Calculated properties

With scalar-relativistic PBE0, we obtain for the H–Ta pair (neutral atoms, isolated) (lowest electronic state found, relative to the separate atoms) (remark: not checked against measurements; lacks spin-orbit coupling, which matters here) a pair potential V(r) at r = 1 Å of 8.290 eV, a pair potential V(r) at r = 1.1 Å of 4.201 eV, a pair potential V(r) at r = 1.2 Å of 1.548 eV, a pair potential V(r) at r = 1.3 Å of -0.249 eV and a pair potential V(r) at r = 1.4 Å of -1.416 eV.

With scalar-relativistic Hartree-Fock, we obtain for the Al–Sb pair (neutral atoms, isolated) (lowest electronic state found, relative to the separate atoms) (remark: not checked against measurements) a pair potential V(r) at r = 1.2 Å of 50.40 eV, a pair potential V(r) at r = 1.3 Å of 34.95 eV, a pair potential V(r) at r = 1.4 Å of 24.51 eV, a pair potential V(r) at r = 1.5 Å of 17.22 eV, a pair potential V(r) at r = 1.6 Å of 11.98 eV and a pair potential V(r) at r = 1.8 Å of 5.580 eV.

Calculations on the O–Os pair (neutral atoms, isolated) (lowest electronic state found, relative to the separate atoms) with scalar-relativistic Hartree-Fock (remark: not checked against measurements; lacks spin-orbit coupling, which matters here) yield a pair potential V(r) at r = 1.4 Å of 2.554 eV and a pair potential V(r) at r = 1.5 Å of 0.132 eV.

With scalar-relativistic PBE0, we obtain for an isolated pair of neutral Sc atoms (lowest electronic state found, relative to the separate atoms) (remark: not checked against measurements) a pair potential V(r) at r = 0.5 Å of 904.5 eV, a pair potential V(r) at r = 0.6 Å of 534.9 eV, a pair potential V(r) at r = 0.7 Å of 317.3 eV, a pair potential V(r) at r = 0.8 Å of 188.1 eV, a pair potential V(r) at r = 0.9 Å of 118.5 eV and a pair potential V(r) at r = 1 Å of 78.27 eV.

With scalar-relativistic LDA, we obtain for an isolated pair of neutral Na and Lu atoms (lowest electronic state found, relative to the separate atoms) (remark: not checked against measurements) a pair potential V(r) at r = 0.25 Å of 7462.1 eV, a pair potential V(r) at r = 0.3 Å of 4787.5 eV, a pair potential V(r) at r = 0.35 Å of 3164.6 eV, a pair potential V(r) at r = 0.4 Å of 2177.1 eV, a pair potential V(r) at r = 0.45 Å of 1548.7 eV and a pair potential V(r) at r = 0.5 Å of 1125.6 eV.

Calculations on the Na–Ru pair (neutral atoms, isolated) (lowest electronic state found, relative to the separate atoms) with scalar-relativistic LDA (remark: not checked against measurements) yield a pair potential V(r) at r = 1.1 Å of 50.76 eV, a pair potential V(r) at r = 1.2 Å of 32.29 eV, a pair potential V(r) at r = 1.3 Å of 20.11 eV, a pair potential V(r) at r = 1.4 Å of 12.46 eV, a pair potential V(r) at r = 1.5 Å of 7.771 eV and a pair potential V(r) at r = 1.6 Å of 4.915 eV.

Calculations on the S–Ir pair (neutral atoms, isolated) (lowest electronic state found, relative to the separate atoms) with scalar-relativistic Hartree-Fock (remark: not checked against measurements) yield a pair potential V(r) at r = 0.3 Å of 7228.0 eV, a pair potential V(r) at r = 0.35 Å of 4848.7 eV, a pair potential V(r) at r = 0.4 Å of 3362.0 eV, a pair potential V(r) at r = 0.45 Å of 2375.9 eV, a pair potential V(r) at r = 0.5 Å of 1711.6 eV and a pair potential V(r) at r = 0.6 Å of 947.6 eV.

With scalar-relativistic r2SCAN, we obtain for the Rb–Nb pair (neutral atoms, isolated) (lowest electronic state found, relative to the separate atoms) (remark: not checked against measurements) a pair potential V(r) at r = 0.3 Å of 9465.4 eV, a pair potential V(r) at r = 0.35 Å of 6314.6 eV, a pair potential V(r) at r = 0.4 Å of 4431.7 eV, a pair potential V(r) at r = 0.45 Å of 3230.8 eV, a pair potential V(r) at r = 0.5 Å of 2311.8 eV and a pair potential V(r) at r = 0.6 Å of 1255.6 eV.

Calculations on the Si–Ge pair (neutral atoms, isolated) (lowest electronic state found, relative to the separate atoms) with scalar-relativistic r2SCAN (remark: not checked against measurements) yield a pair potential V(r) at r = 0.2 Å of 8528.5 eV, a pair potential V(r) at r = 0.25 Å of 5338.7 eV, a pair potential V(r) at r = 0.3 Å of 3481.7 eV, a pair potential V(r) at r = 0.35 Å of 2346.6 eV, a pair potential V(r) at r = 0.4 Å of 1641.2 eV and a pair potential V(r) at r = 0.45 Å of 1189.8 eV.

With scalar-relativistic CCSD(T), we obtain for an isolated pair of neutral Kr and Nb atoms (lowest electronic state found, relative to the separate atoms) (remark: not checked against measurements) a pair potential V(r) at r = 0.4 Å of 4325.0 eV, a pair potential V(r) at r = 0.45 Å of 3160.4 eV, a pair potential V(r) at r = 0.5 Å of 2273.8 eV, a pair potential V(r) at r = 0.6 Å of 1224.3 eV, a pair potential V(r) at r = 0.7 Å of 722.8 eV and a pair potential V(r) at r = 0.8 Å of 456.3 eV.

Calculations on an isolated pair of neutral Se and Zr atoms (lowest electronic state found, relative to the separate atoms) with scalar-relativistic r2SCAN (remark: not checked against measurements; r2SCAN's free Zr atom has a configuration that isn't the lowest in CCSD(T)) yield a pair potential V(r) at r = 1 Å of 169.0 eV, a pair potential V(r) at r = 1.1 Å of 111.2 eV, a pair potential V(r) at r = 1.2 Å of 73.23 eV, a pair potential V(r) at r = 1.3 Å of 47.54 eV, a pair potential V(r) at r = 1.4 Å of 30.75 eV and a pair potential V(r) at r = 1.5 Å of 18.87 eV.

Calculations on the He–Mn pair (neutral atoms, isolated) (lowest electronic state found, relative to the separate atoms) with scalar-relativistic ωB97M-V (remark: not checked against measurements) yield a pair potential V(r) at r = 0.25 Å of 750.3 eV, a pair potential V(r) at r = 0.3 Å of 494.2 eV, a pair potential V(r) at r = 0.35 Å of 335.6 eV, a pair potential V(r) at r = 0.4 Å of 234.8 eV, a pair potential V(r) at r = 0.45 Å of 169.1 eV and a pair potential V(r) at r = 0.5 Å of 125.1 eV.